compound; symmetry; system; functional; remark; total magnetic moment per atom [μB/atom]
tetragonal MnIr; P4/mmm; [110] axis strained uniaxially by -3%; DFT (PBEsol); doubtful; 0.47